Calculated properties

crystal & symmetry & system & functional & calculated band gap [eV] \\
\hline
P2S3 & P21/c & at the lattice parameters of As2S3 & r2SCAN & 2.32 \\